Simulation summary

r2SCAN meta-GGA gives calcium thorium phosphate (CaTh(PO₄)₂) [No. 2] a mean Ca Bader volume of 11.7 Å^3, a mean Th Bader volume of 16.6 Å^3, a mean P Bader volume of 2.7 Å^3 and a mean O Bader volume of 13.8 Å^3.
r²SCAN+U+rVV10 predicts that CuSb₂Xe₄F₂₀ [No. 82] has a mean Cu Bader volume of 8.7 Å^3, a mean Sb Bader volume of 8.2 Å^3, a mean Xe Bader volume of 31.6 Å^3 and a mean F Bader volume of 15.6 Å^3.
r2SCAN meta-GGA predicts that La₂CuSi [No. 38] has a mean La Bader volume of 26.3 Å^3, a mean Cu Bader volume of 22.9 Å^3 and a mean Si Bader volume of 27.5 Å^3.
r2SCAN meta-GGA gives Ni₇GeP₂ [No. 139] a mean Ni Bader volume of 10.8 Å^3, a mean Ge Bader volume of 13.0 Å^3 and a mean P Bader volume of 12.9 Å^3.
r2SCAN meta-GGA gives Co₇Rh₃ [No. 12] a mean Co Bader volume of 10.7 Å^3 and a mean Rh Bader volume of 15.2 Å^3.
r²SCAN+rVV10 predicts that Sr₃AsBrCl₂ [No. 123] has a mean Sr Bader volume of 19.8 Å^3, a mean As Bader volume of 46.0 Å^3, a mean Br Bader volume of 42.6 Å^3 and a mean Cl Bader volume of 37.8 Å^3.
r²SCAN+rVV10 predicts that K₃Hg₂Cl₇ [No. 139] has a mean K Bader volume of 23.7 Å^3, a mean Hg Bader volume of 18.7 Å^3 and a mean Cl Bader volume of 33.4 Å^3.
r2SCAN meta-GGA predicts that Pt₅Cu₇ [No. 3] has a mean Pt Bader volume of 16.8 Å^3 and a mean Cu Bader volume of 10.7 Å^3.
r2SCAN meta-GGA predicts that Sc₈P₃NSe₄ [No. 166] has a mean Sc Bader volume of 10.8 Å^3, a mean P Bader volume of 26.5 Å^3, a mean N Bader volume of 18.0 Å^3 and a mean Se Bader volume of 28.4 Å^3.
r2SCAN meta-GGA predicts that Ba₂CeThO₆ [No. 14] has a mean Ba Bader volume of 24.4 Å^3, a mean Ce Bader volume of 15.6 Å^3, a mean Th Bader volume of 17.8 Å^3 and a mean O Bader volume of 15.8 Å^3.
r2SCAN meta-GGA gives WRuIr₆ [No. 123] a mean W Bader volume of 11.9 Å^3, a mean Ru Bader volume of 12.7 Å^3 and a mean Ir Bader volume of 14.9 Å^3.
r2SCAN meta-GGA gives Ca₃IrCu₂ [No. 62] a mean Ca Bader volume of 16.0 Å^3, a mean Ir Bader volume of 32.3 Å^3 and a mean Cu Bader volume of 31.5 Å^3.
r2SCAN meta-GGA predicts that LaAuSi₂ [No. 63] has a mean La Bader volume of 21.9 Å^3, a mean Au Bader volume of 21.9 Å^3 and a mean Si Bader volume of 19.0 Å^3.
r2SCAN meta-GGA gives AmTa2O7 [C2/m] a mean Am Bader volume of 15.4 Å^3, a mean Ta Bader volume of 8.9 Å^3 and a mean O Bader volume of 12.6 Å^3.
r2SCAN meta-GGA predicts that NbRhZn [No. 189] has a mean Nb Bader volume of 14.1 Å^3, a mean Rh Bader volume of 18.0 Å^3 and a mean Zn Bader volume of 13.0 Å^3.
r2SCAN meta-GGA predicts that K₆ZnO₄ [No. 186] has a mean K Bader volume of 19.3 Å^3, a mean Zn Bader volume of 10.9 Å^3 and a mean O Bader volume of 18.4 Å^3.
r2SCAN meta-GGA gives EuZn₂Si₂ [No. 139] a mean Eu Bader volume of 19.2 Å^3, a mean Zn Bader volume of 15.2 Å^3 and a mean Si Bader volume of 20.6 Å^3.
r2SCAN meta-GGA predicts that Sr₂Zn₄GaSi₃ [No. 115] has a mean Sr Bader volume of 18.2 Å^3, a mean Zn Bader volume of 16.6 Å^3, a mean Ga Bader volume of 19.9 Å^3 and a mean Si Bader volume of 23.1 Å^3.
r2SCAN meta-GGA gives SrPd [No. 63] a mean Sr Bader volume of 20.9 Å^3 and a mean Pd Bader volume of 33.4 Å^3.
r2SCAN meta-GGA gives W2RhIr [Pmmm] a mean W Bader volume of 13.5 Å^3, a mean Rh Bader volume of 15.1 Å^3 and a mean Ir Bader volume of 16.9 Å^3.
r2SCAN meta-GGA gives BaRhCuZn [No. 160] a mean Ba Bader volume of 29.6 Å^3, a mean Rh Bader volume of 24.5 Å^3, a mean Cu Bader volume of 17.9 Å^3 and a mean Zn Bader volume of 18.2 Å^3.
r²SCAN+rVV10 gives C8H11N7O5 [P-1] a mean C Bader volume of 8.2 Å^3, a mean H Bader volume of 5.2 Å^3, a mean O Bader volume of 16.2 Å^3 and a mean N Bader volume of 11.0 Å^3.
r2SCAN meta-GGA gives Ba₂PtAg₃ [No. 69] a mean Ba Bader volume of 27.6 Å^3, a mean Pt Bader volume of 32.5 Å^3 and a mean Ag Bader volume of 27.5 Å^3.
r2SCAN meta-GGA gives Ca₂Pd₅Zn₂Bi [No. 127] a mean Ca Bader volume of 13.3 Å^3, a mean Pd Bader volume of 21.3 Å^3, a mean Zn Bader volume of 13.2 Å^3 and a mean Bi Bader volume of 24.8 Å^3.